Relaxed structures from a DFT study of P on C's site at the C core of the Frank partial of vacancy type in SiC (P63mc)

They can include metastable forms and reference structures, such as a clean host or a free molecule. Learned potentials proposed many of the starting structures, and made any amorphous part.

The defect in the dipole's cell (C359PSi360, charge +1), relaxed in r2SCAN:
720
Lattice="15.9459 -19.0004 0.0069 16.0182 19.0004 0.1043 0 0 12.3107" pbc="T T T"
C 15.932 -9.076 0.033
Si 19.469 -8.437 0.049
C 14.19 -6.486 0.043
Si 7.124 5.759 0.049
C 21.249 -8.997 0.051
C 19.477 -6.549 0.068
Si 15.979 -5.932 0.061
Si 21.232 -5.867 0.072
C 16.029 -4.06 0.092
C 21.251 -4.001 0.091
Si 17.796 -3.44 0.101
Si 12.542 -3.33 0.076
C 17.883 -1.567 0.139
C 12.696 -1.502 0.136
Si 10.996 -0.854 0.145
Si 16.147 -0.936 0.141
Si 21.365 -0.915 0.146
Si 9.291 1.189 0.075
C 9.021 2.975 0.068
C 14.309 3.414 0.137
C 19.503 3.419 0.146
Si 10.774 3.798 0.118
Si 21.259 3.987 0.144
Si 16.049 4.057 0.136
C 10.708 5.637 0.092
C 21.283 5.848 0.108
C 16.02 5.928 0.113
Si 12.476 6.392 0.102
Si 17.78 6.565 0.111
C 7.128 7.661 0.055
C 12.473 8.263 0.088
C 17.769 8.454 0.093
Si 10.664 8.692 0.077
Si 15.993 9.07 0.09
C 10.66 10.568 0.063
C 11.071 0.934 0.222
C 16.144 0.929 0.173
Si 19.553 1.549 0.21
Si 14.415 1.555 0.177
C 21.286 0.914 0.298
Si 5.986 0.213 1.21
C 7.945 -3.302 1.403
C 25.262 0.459 1.354
C 16.776 -16.766 1.504
C 18.622 -14.212 1.535
C 13.236 -14.04 1.516
Si 15.034 -13.492 1.53
Si 20.409 -13.525 1.544
C 9.734 -11.097 1.525
Si 13.286 -10.822 1.543
C 7.941 -8.391 1.509
Si 11.509 -8.142 1.538
C 11.508 -6.254 1.546
C 6.141 -5.709 1.508
Si 7.937 -5.238 1.467
C 2.552 -2.947 1.492
Si 4.349 -2.371 1.492
Si 24.231 -1.104 1.541
C 4.264 -0.407 1.52
Si 0.734 0.309 1.49
Si 27.183 0.529 1.496
C 6.313 2.268 1.484
Si 2.663 2.864 1.502
C 15.042 -11.573 1.551
C 20.402 -11.594 1.571
Si 18.607 -11.001 1.566
C 18.595 -9.101 1.582
C 13.261 -8.927 1.556
C 23.921 -8.744 1.598
Si 16.827 -8.46 1.577
Si 22.114 -8.305 1.594
C 16.84 -6.57 1.598
C 22.113 -6.438 1.608
Si 18.607 -5.94 1.609
Si 13.333 -5.829 1.581
Si 23.86 -5.711 1.601
C 18.646 -4.067 1.634
C 13.388 -3.976 1.615
C 23.84 -3.892 1.598
Si 15.181 -3.418 1.632
Si 20.397 -3.407 1.637
Si 9.806 -3.066 1.572
Si 25.493 -2.979 1.596
C 29.09 -2.941 1.583
C 30.859 -0.317 1.577
C 27.368 2.519 1.578
Si 29.189 3.023 1.597
Si 8.042 3.312 1.608
Si 23.885 3.8 1.582
C 8.028 5.223 1.602
C 23.939 5.647 1.596
C 13.382 5.847 1.646
Si 25.76 6.003 1.611
Si 9.783 6.113 1.626
Si 15.137 6.537 1.648
Si 20.423 6.502 1.645
C 9.796 7.991 1.616
Si 7.98 8.382 1.597
C 15.125 8.42 1.633
C 20.418 8.383 1.629
Si 23.996 8.719 1.616
Si 13.333 8.945 1.626
Si 18.652 9.06 1.632
C 13.314 10.84 1.61
C 18.626 10.951 1.622
Si 11.506 11.3 1.602
Si 22.192 11.389 1.621
Si 16.842 11.614 1.614
C 11.485 13.212 1.594
C 16.807 13.53 1.602
Si 13.201 14.081 1.591
Si 18.594 14.131 1.602
Si 14.942 16.742 1.583
C 15.278 -1.552 1.673
C 20.498 -1.546 1.677
C 10.036 -1.258 1.724
Si 13.554 -0.912 1.686
Si 18.743 -0.939 1.681
C 13.572 0.931 1.717
C 18.711 0.925 1.738
Si 16.979 1.562 1.71
C 11.691 3.338 1.671
C 16.91 3.437 1.677
C 22.101 3.358 1.687
Si 13.43 3.999 1.67
Si 18.655 4.053 1.68
C 18.649 5.927 1.654
Si 11.838 1.526 1.753
P 8.638 -0.102 1.885
Si 22.179 1.513 1.875
C 7.018 -0.626 2.571
Si 24.484 1.275 2.839
Si 7.086 -2.573 2.909
C 14.039 -16.697 3.032
Si 15.871 -16.104 3.048
Si 8.84 -7.851 3.047
C 8.817 -5.945 3.024
Si 5.274 -4.988 3.038
C 5.276 -3.054 3.017
C 1.643 -0.341 3.038
Si 3.454 0.289 3.044
C 3.564 2.225 3.047
Si 5.383 2.911 3.033
C 15.916 -14.179 3.067
Si 17.715 -13.563 3.079
Si 12.386 -13.299 3.059
C 17.718 -11.643 3.1
C 12.386 -11.383 3.078
Si 15.942 -10.973 3.094
Si 21.261 -10.885 3.118
Si 10.639 -10.567 3.067
C 15.932 -9.076 3.11
C 21.248 -8.998 3.128
C 10.597 -8.672 3.073
Si 14.174 -8.366 3.1
Si 19.469 -8.438 3.126
Si 24.794 -8.038 3.139
C 14.189 -6.486 3.118
C 19.477 -6.55 3.145
C 24.793 -6.169 3.139
Si 15.978 -5.932 3.137
Si 21.231 -5.867 3.149
Si 10.652 -5.578 3.092
Si 26.513 -5.27 3.139
C 10.694 -3.715 3.126
Si 22.99 -3.317 3.136
C 26.485 -3.342 3.135
Si 28.144 -2.338 3.117
C 23.16 -1.421 3.111
C 28.05 -0.274 3.063
Si 29.941 0.35 3.111
C 24.704 3.093 3.102
Si 26.549 3.324 3.126
C 5.38 4.87 3.08
C 26.606 5.248 3.148
Si 7.114 5.755 3.129
Si 23.081 6.328 3.146
C 7.126 7.658 3.132
C 10.659 10.566 3.141
Si 14.166 11.548 3.148
C 14.129 13.486 3.135
C 19.496 13.477 3.143
Si 15.904 14.173 3.138
C 15.867 16.102 3.128
Si 17.675 16.73 3.136
C 16.028 -4.06 3.166
C 21.251 -4.002 3.168
Si 17.796 -3.44 3.176
Si 12.543 -3.338 3.159
C 17.881 -1.567 3.212
C 12.697 -1.509 3.231
Si 16.144 -0.936 3.213
Si 21.366 -0.915 3.222
C 16.14 0.929 3.242
Si 14.41 1.554 3.244
C 9.004 2.923 3.183
C 14.31 3.412 3.21
C 19.505 3.419 3.223
Si 10.757 3.782 3.201
Si 21.26 3.988 3.221
Si 16.05 4.057 3.211
C 10.699 5.626 3.173
C 21.284 5.848 3.186
C 16.02 5.928 3.191
Si 12.47 6.387 3.18
Si 17.78 6.565 3.19
C 23.079 8.203 3.154
C 12.47 8.26 3.166
C 17.768 8.454 3.175
Si 10.66 8.688 3.155
Si 21.32 8.945 3.166
Si 15.992 9.072 3.17
C 21.294 10.832 3.161
C 15.965 10.972 3.157
Si 19.522 11.562 3.156
Si 10.995 -0.87 3.281
C 11.051 0.921 3.316
Si 19.557 1.549 3.285
C 21.289 0.914 3.374
Si 9.259 1.133 3.553
Si 6.267 0.235 4.326
C 25.261 0.46 4.434
Si 7.953 -5.229 4.549
C 7.973 -3.312 4.483
C 4.443 -0.37 4.517
C 6.343 2.287 4.55
C 16.777 -16.761 4.591
C 18.619 -14.206 4.619
C 13.237 -14.04 4.596
Si 15.036 -13.493 4.61
Si 20.404 -13.517 4.629
C 15.044 -11.574 4.63
C 9.734 -11.095 4.603
Si 18.606 -11.001 4.645
Si 13.287 -10.823 4.621
C 13.263 -8.929 4.634
C 7.941 -8.385 4.588
Si 11.511 -8.146 4.619
C 11.513 -6.263 4.631
C 6.15 -5.684 4.577
C 2.598 -2.916 4.563
Si 4.417 -2.326 4.553
Si 24.23 -1.104 4.619
Si 0.753 0.315 4.575
Si 27.184 0.53 4.577
Si 2.657 2.874 4.591
C 20.401 -11.589 4.651
C 18.594 -9.1 4.66
C 23.92 -8.743 4.675
Si 16.826 -8.46 4.655
Si 22.113 -8.305 4.672
C 16.839 -6.57 4.675
C 22.112 -6.438 4.686
Si 18.606 -5.94 4.686
Si 13.335 -5.832 4.66
Si 23.859 -5.711 4.678
C 18.645 -4.067 4.71
C 13.394 -3.981 4.694
C 23.839 -3.891 4.677
Si 15.185 -3.42 4.709
Si 20.397 -3.407 4.714
Si 9.802 -3.012 4.663
Si 25.492 -2.979 4.675
C 29.094 -2.938 4.662
C 15.292 -1.556 4.749
C 30.871 -0.313 4.662
C 27.369 2.52 4.658
Si 29.191 3.024 4.679
Si 8.033 3.343 4.695
C 11.701 3.331 4.739
Si 23.885 3.8 4.66
Si 13.434 3.999 4.743
C 8.026 5.239 4.683
C 23.939 5.648 4.674
C 13.383 5.847 4.722
C 18.651 5.927 4.732
Si 25.76 6.005 4.689
Si 9.782 6.114 4.705
Si 15.137 6.538 4.725
Si 20.423 6.504 4.723
C 9.796 7.991 4.694
Si 7.98 8.383 4.674
C 15.125 8.421 4.711
C 20.419 8.385 4.708
Si 23.996 8.723 4.694
Si 13.332 8.945 4.703
Si 18.655 9.068 4.71
C 13.315 10.841 4.688
C 18.633 10.965 4.699
Si 11.506 11.3 4.68
Si 22.194 11.405 4.695
Si 16.849 11.624 4.692
C 11.487 13.213 4.672
C 16.824 13.545 4.679
Si 13.204 14.085 4.67
Si 18.617 14.157 4.679
Si 14.949 16.747 4.665
C 20.499 -1.547 4.753
C 9.953 -1.174 4.831
Si 13.573 -0.915 4.764
Si 18.744 -0.94 4.755
C 13.594 0.928 4.788
C 18.715 0.925 4.81
Si 11.865 1.519 4.828
Si 16.984 1.561 4.779
C 16.913 3.437 4.751
C 22.101 3.358 4.765
Si 18.657 4.053 4.757
Si 22.178 1.513 4.954
C 8.768 -0.066 5.088
C 7.28 -0.545 5.657
Si 24.482 1.276 5.917
Si 7.167 -2.503 5.985
C 14.045 -16.695 6.115
Si 15.88 -16.105 6.134
Si 12.386 -13.297 6.137
Si 10.639 -10.566 6.146
Si 8.843 -7.845 6.126
C 8.824 -5.94 6.105
Si 5.301 -4.953 6.112
C 5.334 -3.004 6.087
C 1.718 -0.333 6.101
C 28.058 -0.271 6.144
Si 3.561 0.3 6.096
C 3.597 2.23 6.123
Si 5.41 2.915 6.114
C 15.919 -14.179 6.15
Si 17.718 -13.566 6.164
C 17.719 -11.644 6.181
C 12.385 -11.382 6.156
Si 15.943 -10.973 6.174
Si 21.26 -10.88 6.197
C 15.932 -9.076 6.188
C 21.247 -8.995 6.206
C 10.597 -8.672 6.153
Si 14.175 -8.366 6.179
Si 19.468 -8.436 6.204
Si 24.795 -8.036 6.216
C 14.19 -6.487 6.198
C 19.475 -6.548 6.223
C 24.794 -6.168 6.217
Si 15.979 -5.932 6.216
Si 21.231 -5.866 6.227
Si 10.655 -5.566 6.168
Si 26.514 -5.268 6.216
C 16.03 -4.062 6.244
C 21.25 -4.001 6.245
C 10.703 -3.698 6.2
Si 12.551 -3.334 6.235
Si 22.989 -3.317 6.214
C 26.487 -3.339 6.212
Si 28.148 -2.334 6.195
C 23.159 -1.421 6.188
Si 29.958 0.353 6.194
C 9.012 2.879 6.236
C 24.704 3.094 6.179
Si 26.548 3.325 6.204
C 5.388 4.875 6.157
C 26.606 5.249 6.226
C 10.7 5.617 6.246
Si 7.115 5.769 6.208
Si 23.081 6.33 6.224
C 7.125 7.668 6.21
C 23.08 8.206 6.232
C 12.47 8.259 6.243
Si 10.662 8.691 6.231
Si 21.322 8.952 6.243
Si 15.994 9.076 6.246
C 10.66 10.568 6.218
C 21.3 10.843 6.236
C 15.969 10.978 6.232
Si 14.17 11.552 6.224
Si 19.532 11.578 6.232
C 14.138 13.492 6.211
C 19.518 13.5 6.219
Si 15.917 14.182 6.215
C 15.891 16.112 6.204
Si 17.712 16.741 6.209
Si 17.797 -3.441 6.254
C 17.889 -1.569 6.289
C 12.716 -1.509 6.301
Si 11.016 -0.862 6.332
Si 16.155 -0.937 6.289
Si 21.365 -0.915 6.3
C 16.16 0.928 6.313
Si 14.437 1.556 6.309
C 14.32 3.414 6.281
C 19.504 3.419 6.301
Si 10.761 3.765 6.267
Si 21.259 3.988 6.299
Si 16.056 4.059 6.285
C 21.284 5.849 6.264
C 16.024 5.93 6.266
Si 12.471 6.385 6.256
Si 17.782 6.568 6.266
C 17.77 8.458 6.25
C 11.078 0.931 6.378
Si 19.553 1.548 6.363
C 21.286 0.914 6.452
Si 9.257 1.038 6.5
Si 6.387 0.26 7.408
C 25.261 0.46 7.51
Si 7.962 -5.212 7.629
C 7.994 -3.296 7.569
C 2.623 -2.908 7.64
Si 4.454 -2.313 7.63
C 4.537 -0.362 7.601
C 6.384 2.302 7.63
C 16.804 -16.764 7.674
C 18.631 -14.217 7.703
C 13.236 -14.038 7.673
Si 15.034 -13.491 7.688
Si 20.413 -13.519 7.71
C 15.042 -11.572 7.708
C 20.402 -11.589 7.729
C 9.733 -11.095 7.681
Si 18.607 -11 7.724
Si 13.286 -10.821 7.699
C 18.594 -9.099 7.738
C 13.261 -8.927 7.712
Si 16.826 -8.459 7.733
C 7.943 -8.38 7.667
Si 22.113 -8.303 7.75
Si 11.509 -8.141 7.698
C 11.509 -6.253 7.711
Si 13.334 -5.83 7.739
C 6.159 -5.67 7.655
Si 9.821 -2.992 7.739
C 29.102 -2.934 7.737
Si 24.229 -1.103 7.697
C 30.909 -0.31 7.74
Si 0.823 0.315 7.656
Si 27.184 0.531 7.653
C 27.368 2.521 7.735
Si 2.692 2.856 7.68
Si 8.068 3.349 7.745
Si 23.884 3.801 7.738
C 8.037 5.245 7.749
Si 7.982 8.388 7.75
C 11.489 13.215 7.748
Si 13.208 14.088 7.745
Si 14.964 16.751 7.739
C 23.921 -8.74 7.752
C 16.839 -6.57 7.753
C 22.112 -6.437 7.763
Si 18.606 -5.939 7.764
Si 23.859 -5.71 7.756
C 18.645 -4.066 7.789
C 13.393 -3.98 7.774
C 23.839 -3.891 7.754
Si 15.186 -3.42 7.788
Si 20.397 -3.406 7.792
Si 25.492 -2.978 7.752
C 15.304 -1.557 7.825
C 20.499 -1.546 7.832
Si 13.589 -0.913 7.833
Si 18.744 -0.94 7.835
C 13.637 0.929 7.846
Si 29.19 3.025 7.756
C 11.722 3.342 7.805
C 16.91 3.437 7.831
C 22.1 3.358 7.843
Si 13.447 4.006 7.814
Si 18.656 4.053 7.835
C 23.939 5.648 7.751
C 13.391 5.852 7.797
C 18.651 5.927 7.808
Si 25.759 6.005 7.767
Si 9.79 6.117 7.777
Si 15.142 6.541 7.8
Si 20.423 6.505 7.8
C 9.798 7.994 7.77
C 15.127 8.423 7.785
C 20.42 8.387 7.783
Si 23.997 8.726 7.772
Si 13.334 8.947 7.778
Si 18.657 9.071 7.785
C 13.316 10.843 7.763
C 18.637 10.97 7.772
Si 11.507 11.303 7.755
Si 22.198 11.415 7.772
Si 16.853 11.628 7.768
C 16.833 13.551 7.755
Si 18.63 14.166 7.757
C 10.005 -1.16 7.889
C 18.713 0.924 7.891
Si 11.924 1.533 7.859
Si 16.981 1.56 7.861
Si 22.176 1.513 8.032
C 8.847 -0.042 8.112
C 7.405 -0.514 8.738
Si 24.482 1.275 8.994
Si 7.175 -2.483 9.065
C 14.046 -16.694 9.186
Si 15.88 -16.104 9.205
C 15.919 -14.178 9.224
Si 17.719 -13.566 9.238
Si 12.385 -13.297 9.214
C 12.384 -11.382 9.234
Si 10.638 -10.565 9.223
C 10.595 -8.67 9.23
Si 8.842 -7.841 9.206
C 8.819 -5.93 9.189
Si 10.65 -5.554 9.249
Si 5.303 -4.953 9.191
C 5.334 -2.998 9.179
C 1.787 -0.344 9.21
C 28.058 -0.271 9.213
Si 3.704 0.272 9.237
C 3.653 2.211 9.226
Si 5.468 2.911 9.198
C 5.401 4.876 9.236
C 17.719 -11.644 9.257
Si 15.943 -10.973 9.251
Si 21.262 -10.879 9.274
C 15.932 -9.076 9.266
C 21.247 -8.994 9.284
Si 14.175 -8.366 9.257
Si 19.468 -8.435 9.282
Si 24.795 -8.036 9.294
C 14.19 -6.486 9.276
C 19.476 -6.548 9.301
C 24.794 -6.168 9.294
Si 15.979 -5.932 9.294
Si 21.231 -5.866 9.305
Si 26.514 -5.268 9.292
C 16.03 -4.061 9.324
C 21.251 -4.001 9.324
C 10.691 -3.68 9.289
Si 17.797 -3.44 9.333
Si 12.549 -3.33 9.316
Si 22.989 -3.317 9.292
C 26.487 -3.339 9.288
Si 28.149 -2.335 9.269
C 23.159 -1.421 9.267
Si 29.958 0.352 9.259
C 9.064 2.949 9.288
C 24.703 3.093 9.256
Si 26.547 3.325 9.281
Si 10.794 3.794 9.334
C 26.605 5.248 9.303
C 10.717 5.636 9.321
Si 7.123 5.777 9.277
C 21.284 5.848 9.341
C 16.022 5.929 9.344
Si 23.081 6.329 9.301
Si 12.481 6.393 9.331
Si 17.781 6.566 9.343
C 7.127 7.673 9.284
C 23.079 8.205 9.308
C 12.475 8.264 9.319
C 17.769 8.456 9.324
Si 10.665 8.694 9.307
Si 21.322 8.951 9.318
Si 15.994 9.074 9.321
C 10.661 10.57 9.294
C 21.3 10.842 9.31
C 15.967 10.974 9.305
Si 14.169 11.551 9.3
Si 19.532 11.574 9.31
C 14.137 13.492 9.286
C 19.518 13.497 9.3
Si 15.915 14.18 9.29
C 15.893 16.112 9.278
Si 17.721 16.73 9.287
C 17.887 -1.568 9.369
C 12.74 -1.51 9.375
Si 16.153 -0.937 9.371
Si 21.364 -0.915 9.379
Si 11.052 -0.848 9.383
C 11.203 0.941 9.405
C 16.152 0.928 9.4
Si 9.443 1.163 9.422
Si 19.552 1.548 9.443
Si 14.426 1.555 9.396
C 14.313 3.414 9.365
C 19.503 3.419 9.38
Si 21.258 3.988 9.377
Si 16.052 4.058 9.366
C 21.285 0.914 9.531
Si 7.125 0.357 10.497
C 25.261 0.46 10.586
C 16.792 -16.765 10.737
C 13.236 -14.039 10.749
C 7.941 -8.385 10.743
C 6.147 -5.685 10.738
Si 7.947 -5.214 10.714
C 7.947 -3.272 10.665
C 2.571 -2.96 10.722
Si 4.383 -2.42 10.749
Si 0.776 0.311 10.71
Si 27.184 0.53 10.727
C 6.496 2.344 10.696
Si 2.681 2.858 10.744
C 18.628 -14.215 10.772
Si 15.034 -13.492 10.763
Si 20.414 -13.521 10.78
C 15.042 -11.572 10.784
C 20.403 -11.59 10.805
C 9.733 -11.096 10.758
Si 18.608 -11 10.8
Si 13.286 -10.822 10.776
C 18.595 -9.1 10.815
C 13.261 -8.927 10.789
C 23.921 -8.742 10.831
Si 16.827 -8.459 10.811
Si 22.114 -8.304 10.827
Si 11.509 -8.143 10.772
C 16.84 -6.569 10.831
C 22.113 -6.437 10.841
C 11.511 -6.257 10.782
Si 18.607 -5.939 10.842
Si 13.335 -5.83 10.816
Si 23.86 -5.71 10.833
C 23.84 -3.891 10.831
Si 9.776 -2.953 10.813
Si 25.493 -2.979 10.829
C 29.096 -2.938 10.813
Si 24.23 -1.104 10.774
C 30.883 -0.314 10.799
C 27.368 2.52 10.811
Si 29.189 3.024 10.829
Si 8.096 3.405 10.804
Si 23.884 3.8 10.815
C 8.053 5.277 10.82
C 23.938 5.647 10.828
Si 25.759 6.004 10.844
C 9.802 8.001 10.846
Si 7.983 8.385 10.829
Si 23.996 8.723 10.849
C 13.316 10.842 10.841
C 18.63 10.957 10.844
Si 11.507 11.301 10.834
Si 22.195 11.404 10.848
Si 16.844 11.615 10.844
C 11.487 13.213 10.825
C 16.812 13.53 10.832
Si 13.205 14.084 10.822
Si 18.602 14.128 10.837
Si 14.953 16.746 10.81
C 18.645 -4.066 10.867
C 13.394 -3.979 10.852
Si 15.186 -3.419 10.867
Si 20.397 -3.406 10.87
C 15.298 -1.556 10.909
C 20.498 -1.546 10.911
C 9.964 -1.093 10.914
Si 13.581 -0.913 10.917
Si 18.742 -0.94 10.915
C 8.924 0.187 10.931
Si 16.977 1.561 10.944
C 11.705 3.34 10.9
C 16.908 3.437 10.911
C 22.1 3.358 10.92
Si 13.44 4.003 10.901
Si 18.654 4.052 10.914
C 13.387 5.85 10.878
C 18.649 5.927 10.886
Si 9.798 6.131 10.853
Si 15.14 6.539 10.88
Si 20.423 6.503 10.877
C 15.127 8.422 10.863
C 20.419 8.384 10.859
Si 13.335 8.948 10.857
Si 18.654 9.063 10.859
C 4.55 -0.546 10.965
C 13.614 0.93 10.952
C 18.709 0.925 10.972
Si 11.895 1.53 10.966
Si 22.176 1.512 11.109
C 6.096 -0.517 11.696
Si 6.966 -2.567 12.13
Si 24.483 1.275 12.071
Si 5.437 2.893 12.244
C 14.041 -16.697 12.261
Si 15.874 -16.105 12.276
C 15.917 -14.179 12.299
Si 17.716 -13.565 12.31
Si 12.385 -13.298 12.291
C 17.718 -11.644 12.332
C 12.385 -11.383 12.311
Si 15.942 -10.973 12.327
Si 10.638 -10.567 12.3
C 10.595 -8.672 12.306
Si 14.175 -8.366 12.334
Si 8.84 -7.849 12.281
C 8.817 -5.942 12.26
Si 10.649 -5.564 12.31
Si 5.254 -5.035 12.285
C 10.688 -3.69 12.336
C 5.218 -3.152 12.281
Si 28.146 -2.338 12.346
C 23.159 -1.421 12.344
C 1.634 -0.356 12.257
C 28.053 -0.273 12.29
Si 3.438 0.244 12.292
Si 29.948 0.35 12.334
C 3.595 2.196 12.269
C 24.704 3.093 12.334
C 5.394 4.863 12.304
Si 21.263 -10.883 12.351
Si 24.795 -8.037 12.372
C 24.794 -6.169 12.372
Si 26.513 -5.269 12.371
Si 22.989 -3.317 12.369
C 26.486 -3.341 12.366
Si 26.548 3.324 12.358
C 26.605 5.248 12.38
Si 23.081 6.327 12.378
C 23.079 8.202 12.386
Si 21.32 8.945 12.396
C 21.294 10.834 12.389
C 15.965 10.969 12.386
Si 14.166 11.547 12.379
Si 19.512 11.548 12.389
C 19.477 13.448 12.38
C 14.128 13.484 12.365
Si 15.902 14.167 12.368
C 15.865 16.095 12.357
Si 17.672 16.714 12.36
